{"formula": "ordered Si0.75Ge0.25O2", "sg": "#143", "xc": "r2SCAN+rVV10", "remark": "doubtful: it includes the strain energy of another functional's geometry", "E_mix (ref. SiO2 and GeO2, both P6322) [meV per atom]": 6.767}
{"formula": "SiGe3O8", "sg": "P3", "xc": "MACE-MPA-0 (machine-learned potential)", "remark": "doubtful: the cell and its end members may not have kept one structure", "E_mix (ref. SiO2 and GeO2, both P6322) [meV per atom]": 4.003}